First-principles data

Ba2Mg4Sn3Ge [C222], Cd substituting for Mg (site 3 of 3), 1 in 12 by r²SCAN → N(E) within ~0.4 eV of E_F 0.272 states/eV per atom
MnFe2CoNi8 [P4/mmm] by r²SCAN+rVV10 → N(E) within ~0.4 eV of E_F 0.564 states/eV per atom, spin polarization ratio near the Fermi energy -46.07 %, largest on-site spin moment 3.541 μB
BaLaSb [I4/mmm] by HSE06 → N(E) within ~0.4 eV of E_F 0.894 states/eV per atom
TiMo3S8 [Pmm2] by rVV10 → N(E) within ~0.4 eV of E_F 0.330 states/eV per atom
MnFe2Si [Fm-3m], Nb_Si, on 1 of 8 sublattice sites by LDA → N(E) within ~0.4 eV of E_F 0.959 states/eV per atom, spin polarization ratio near the Fermi energy 72.19 %, total spin magnetic moment of the cell 24.55 μB, largest on-site spin moment 2.284 μB
ordered Hf0.5Zr0.5N [P-6m2], W_Zr, on 1 of 9 sublattice sites by mBEEF → N(E) within ~0.4 eV of E_F 0.265 states/eV per atom
Fe3Al [Fm-3m], Pt substituting for Fe (next to 4 Al and 4 Fe), 4.17% Pt by PBEsol → N(E) within ~0.4 eV of E_F 0.928 states/eV per atom, spin polarization ratio near the Fermi energy -22.10 %, total spin magnetic moment of the cell 45.14 μB, largest on-site spin moment 2.387 μB
Ba5Ga5Si [P-6m2] by PBEsol (remark: doubtful) → N(E) within ~0.4 eV of E_F 0.421 states/eV per atom
Sc5Ge2Te2 [Cmce], neutral V_Sc (14-fold site), supercell of 36 atoms by PBEsol → N(E) within ~0.4 eV of E_F 0.765 states/eV per atom
ScPtGa [Pnma], Ti_Sc, on 1 of 8 sublattice sites by r²SCAN → N(E) within ~0.4 eV of E_F 0.464 states/eV per atom
C15 LaPt2 [Fd-3m], Ni substituting for Pt, 1 in 16 by r²SCAN → N(E) within ~0.4 eV of E_F 0.493 states/eV per atom
Rh3Co3Al2 [Pm] by HSEsol → N(E) within ~0.4 eV of E_F 0.263 states/eV per atom, spin polarization ratio near the Fermi energy -15.30 %, largest on-site spin moment 2.355 μB
Ni2Cu7 [P-62m], Pd substituting for Cu (13-fold site), 4.76% Pd by MS0 → N(E) within ~0.4 eV of E_F 0.639 states/eV per atom
Hf6TiN7 [R-3m], O_N (site 2 of 4), x_O = 14.3% by rev-vdW-DF2 → N(E) within ~0.4 eV of E_F 0.341 states/eV per atom
Nb2RhAl3 [P63/mmc] by PBEsol (remark: doubtful: the average over energy may be far from the value at the Fermi level itself, and can even change the other way) → N(E) within ~0.4 eV of E_F 0.568 states/eV per atom
Sr5Ag3 [Fmmm], neutral V_Sr (4-fold site), supercell of 32 atoms by HSEsol → N(E) within ~0.4 eV of E_F 0.600 states/eV per atom